Simulation summary

formula, symmetry, method, electron effective mass m* [m₀]
orthorhombic SiCN₂, "Pmn2₁, no. 31", r²SCAN, 0.59